According to LDA+SOC, RhNi4 [I4/mmm] ((001) plane strained biaxially by -2%) has a total magnetic moment per atom of 0.6 μ_B/atom. According to DFT (r2SCAN), Hf6Ga2Si [P4/mmm] has a power reflection coefficient at 589 nm of 55.68 %, a RI at 589 nm of 3.861, an imaginary refractive index (589 nm) of 3.349, a RI at 193 nm of 1.474 and an imaginary refractive index (193 nm) of 2.263. According to DFT (PBEsol), Ca2Rh [I4/mcm] has an electronic density of states near the Fermi level (within about 0.2 eV) of 0.579 states/eV per atom, a shear modulus (VRH average) of 22.49 GPa, a VRH Young's modulus of 58.41 GPa, a total energy with respect to the Fm-3m structure of -123.5 meV/atom, a VRH Poisson's ratio of 0.299 and a longitudinal sound speed in the polycrystalline material of 4.372 km s⁻¹. At the rVV10 level, HfCl4 [P2/c] shows a theoretical band gap of 3.8 eV. At the DFT-LDA level, Ti6Bi2P [P-62m] shows a power reflection coefficient at 589 nm of 47.88 %, a RI at 589 nm of 3.056, an imaginary refractive index (589 nm) of 2.646, a RI at 193 nm of 1.361 and an imaginary refractive index (193 nm) of 2.418. At the r2SCAN+D3(BJ) level, Ti3Br2Cl4 [P3m1] shows a theoretical lowest direct band-gap energy E_dir of 0.651 eV. According to DFT (r2SCAN), Sn2BeCd3Se6 [P3m1] has an E_form of -0.5 eV per atom. At the HSEsol level, CoNi [Pnma] (remark: doubtful: it relaxed to a cell whose proportions differ from the given one's by over 8%) shows an electronic density of states near the Fermi level (within about 0.2 eV) of 0.463 states/eV per atom, a spin polarization near EF of -54.04 % and a maximum site-projected spin moment of 2.156 μ_B. Experimentally, CoNi (Fm-3m) has an ordered moment of 1.8 μB (for Co, neutron diffraction). At the DFT (PBEsol) level, K2AuCuTe2 [C2/m] shows an electron effective mass of 0.31 mₑ. At the PET-OMat-S (machine-learned potential) level, Ta11NbCr4 [Pm-3m] (-2% uniaxial strain along [111]) shows an average volume per atom of 17 Å^3/atom. According to PBEsol+DMFT, ZrAlNi6 [P4/mmm] (in the ZrCoNi6 lattice) has a theoretical band gap of 0.0 eV. At the DFT (r2SCAN) level, Li2CaPbCl6 [R3] (-1.5% uniaxial strain parallel to [0001]) shows an E_strained − E_unstrained of 0.536 meV/atom and a uniaxial stress (tension positive) of -0.377 GPa. At the WC level, Hf2Pt2GaBi [Pmn21] (remark: doubtful: it includes the strain energy of another functional's geometry) shows an energy relative to the ordered I-42d structure of 3.699 meV/atom. At the hybrid DFT (HSE06) level, L12 Fe3Ga [Pm-3m] shows a theoretical band gap of 0.0 eV. At the GFN1-xTB (tight binding) level, nevskite (BiSe) [P-3m1] (shear strain of +3% between the [11-20] and [0001] directions) shows an E_strained − E_unstrained of 2.261 meV/atom and a τ_shear of 0.921 GPa. At the EAM (force field) level, Ta2Pt [I4/mmm] (remark: doubtful: it relaxed to a cell whose proportions differ from the given one's by over 8%; without LO-TO splitting) shows a maximum zone-center phonon frequency (no LO-TO splitting) of 133 cm-1.